Simulation summary

## amorphous InGaZnO4 of low density (5.53 g/cm³), Ga atom (bonded to 4 O at 1.82 to 1.87 Å), defect-free, quenched sample 5
HSE06 on r²SCAN geometries results
remark: such values missed their lab check; a learned potential made the glass
⁷¹Ga NMR quadrupolar coupling parameter C_Q: 18.7 MHz